HSE06 on r2SCAN geometries predicts that the undissociated basal screw dislocation in zinc monoxide in P6<sub>3</sub>mc (Burgers vector 1/3⟨11-20⟩, line along ⟨11-20⟩, core structure: shuffle set, in the middle of a six-membered ring, dipole array with cores 16 Å apart) (remark: not checked against measurements) has a dislocation line energy (core + elastic) of 0.618 eV/Å.